Computed values

formula; symmetry; method; remark; result
Ru4ScV3; #123; r²SCAN; -; "shear modulus of elasticity 88.4 GPa; E-modulus 233 GPa; Poisson's ratio (μ) 0.32; crystallographic density Dx 8.90 g/cm^3; incompressibility K 211 GPa; Ranganathan–Ostoja-Starzewski anisotropy index 0.16"
CuMnSe5Sn2; #36; r²SCAN; -; "plasma energy ħω_p 2.05 eV; Fermi velocity vF (rms) 2.93 ×10⁵ m/s; ρλ 36.5 ×10⁻¹⁶ Ω m²; lowest plasma frequency ωp 1.40 eV; maximum plasma frequency 2.51 eV; resistivity × MFP along the best axis 23.9 ×10⁻¹⁶ Ω m²"
AgSr2Te3; #63; r2SCAN+rVV10; -; "average QTAIM charge of Ag 0.00 e; average QTAIM charge of Sr 1.48 e; average QTAIM charge of Te -0.98 e"
FePtPaO6; P-31c; r2SCAN+U; -; "calculated Eg (direct) 1.77 eV; calculated band gap with SOC 1.76 eV"
AmCrO6Te; #163; HSE06; -; "highest Am on-site moment magnitude within atom-centered spheres 5.49 μ_B; highest Cr on-site moment magnitude within atom-centered spheres 2.45 μ_B"
thallium(III) fluoride; #62; r²SCAN; -; E(VB) − E(VB−1) 0.00 eV
Cu2Ga2LaY; #164; r²SCAN; -; "reflectance at 450 nm 41 %; reflectance at 550 nm 45 %; reflectance at 633 nm 54 %; reflectance at 650 nm 56 %"
Pt4Au; Immm; r²SCAN; -; "average QTAIM charge of Pt -0.01 e; average QTAIM charge of Au 0.04 e"
Ag2InSiTe4; Fmm2; r2SCAN+rVV10; -; "reflectance at 450 nm 31 %; reflectance at 550 nm 27 %; reflectance at 633 nm 26 %; reflectance at 650 nm 26 %"
Al4Co4Y3; #217; r²SCAN; metallic, and in good metals electrons carry most of the heat; "bulk/shear modulus ratio 2.02; compressional wave velocity 5.08 km/s; shear wave velocity 2.77 km/s; average sound velocity 3.09 km/s; Debye temperature θD 354 K; minimum lattice thermal conductivity κ_min 0.88 W m⁻¹ K⁻¹"
cubic perovskite CsF3Yb; #221; r²SCAN; -; "elastic tensor component C11 116 GPa; elastic tensor component C12 23.7 GPa; elastic tensor component C44 19.2 GPa"
O4TaV; #13; r2SCAN+U; -; "bulk/shear modulus ratio 2.43; compressional wave velocity 6.75 km/s; shear wave velocity 3.48 km/s; average sound velocity 3.90 km/s; Debye temperature θD 523 K; minimum lattice thermal conductivity κ_min 1.5 W m⁻¹ K⁻¹"
C7H14Cl2N6OS2; #2; r2SCAN+rVV10; -; "me* (DOS) 10 m₀; effective density of states in the conduction band at 300 K 7.9e+20 cm⁻³; CB1–CB2 separation 0.04 eV; hole effective mass 2.6 m₀; density of states effective mass of holes 4.9 m₀; effective density of states for holes at T = 300 K 2.7e+20 cm⁻³"
CsCr(NH3)6(ClO4)2Cl2; R-3; r2SCAN+U+rVV10; -; "Vzz(Cs) 3.22 ×10²¹ V/m²; quadrupole asymmetry parameter for cesium 0.00; magnitude of CQ(Cs) 0.267 MHz; maximum cesium nuclear quadrupole resonance (NQR) frequency 0.057 MHz; Vzz(Cr) 0.015 ×10²¹ V/m²; quadrupole asymmetry parameter for chromium 0.00"
MnS2Sr; #14; r²SCAN; -; "Vzz(Sr) 2.86 ×10²¹ V/m²; quadrupole asymmetry parameter for strontium 0.58; magnitude of CQ(Sr) 21.1 MHz; maximum strontium nuclear quadrupole resonance (NQR) frequency 3.42 MHz; Vzz(Mn) 2.14 ×10²¹ V/m²; quadrupole asymmetry parameter for manganese 0.30"
Hf2Ni2Pt; #127; r²SCAN; -; formation energy from the elements -0.75 eV atom⁻¹
La2Te4Y; #74; r2SCAN+rVV10; -; "Y–Te nearest-neighbor distance 3.06 angstrom; La–Te nearest-neighbor distance 3.18 angstrom"
Al2AuLaPd; #129; r²SCAN; -; "real permittivity ε′ at 633 nm -5.2; imaginary part of the dielectric constant at a wavelength of 633 nm 13"
Co8GaMn4Si3; #166; r²SCAN; -; cell volume per atom 11.0 Å³ per atom
Ba2CsF11Ti2; #119; r2SCAN+U shifted to the HSE06 gap; -; "ordinary-ray index of refraction at a wavelength of 589 nm 1.51; c-axis refractive index at 589 nm 1.55"
Cr2O12RuSr6; #2; r2SCAN+U; -; "energy above hull (E_hull) 6 meV/atom; crystallographic density Dx 5.49 g/cm^3"
GaMg3Rh2Y3; #189; r²SCAN; -; "Y-4d N(EF) per eV per Y atom 0.80; Rh-4d N(EF) per eV per Rh atom 0.30; Ga-4s N(EF) per eV per Ga atom 0.017; Ga-4p N(EF) per eV per Ga atom 0.76"
Ba3Sb3Sr; #198; r2SCAN+rVV10; -; "Vzz(Sr) -2.07 ×10²¹ V/m²; quadrupole asymmetry parameter for strontium 0.00; magnitude of CQ(Sr) 15.2 MHz; maximum strontium nuclear quadrupole resonance (NQR) frequency 2.54 MHz; Vzz(Sb) 4.22 ×10²¹ V/m²; quadrupole asymmetry parameter for antimony 0.29"
C17H16O4S; #9; r2SCAN+rVV10 shifted to the HSE06 gap; -; "long-wavelength limit of the optical refractive index n∞ 1.74; high-frequency dielectric constant 3.03; refractive index at a wavelength of 589 nm 1.78; long-wavelength birefringence 0.126; Δn at 589 nm 0.144; Abbe number 26"
BaSrCu2Sn4; Amm2; r²SCAN; -; "interband ε2 at 3 eV 14; interband ε2 at 5 eV 6.4"
BiLiO6Sr3; #15; r²SCAN; -; "Vzz(Li) 0.108 ×10²¹ V/m²; quadrupole asymmetry parameter for lithium 0.53; magnitude of CQ(Li) 0.105 MHz; maximum lithium nuclear quadrupole resonance (NQR) frequency 0.055 MHz; Vzz(Bi) 1.83 ×10²¹ V/m²; quadrupole asymmetry parameter for bismuth 0.61"
K2SnI2Br2; C2/m; r2SCAN+rVV10; -; formation energy from the elements -1.31 eV atom⁻¹
yttrium molybdate; #113; r²SCAN; -; "me* (DOS) 1.8 m₀; effective density of states in the conduction band at 300 K 6.2e+19 cm⁻³; CB1–CB2 separation 0.28 eV; hole effective mass 41 m₀; density of states effective mass of holes 27 m₀; effective density of states for holes at T = 300 K 3.5e+21 cm⁻³"
Ba2PAt; R-3m; r2SCAN+rVV10; -; cell volume per atom 41.1 Å³ per atom
AgO6TaW; #163; r²SCAN; -; formation energy from the elements -2.20 eV atom⁻¹
Cl2PaSe; #11; r2SCAN+rVV10; -; "me* (DOS) 13 m₀; effective density of states in the conduction band at 300 K 1.2e+21 cm⁻³; separation between the lowest conduction band and the next one of the same spin 0.02 eV; density of states effective mass of holes 29 m₀; effective density of states for holes at T = 300 K 3.9e+21 cm⁻³; energy offset ΔE to the next same-spin valence band 0.03 eV"
AsHgInSe; #160; HSE06 + spin-orbit coupling; -; CBM effective mass 0.03 m₀